{"compound": "VPO3", "system": "sheet", "method": "hybrid DFT (HSE06)", "remark": "doubtful", "ionization potential [eV]": 5.59}
{"compound": "cobalt(II) chloride (CoCl2)", "system": "freestanding sheet", "method": "DFT (r2SCAN)", "remark": "without LO-TO splitting", "highest zone-center phonon [cm-1]": 264}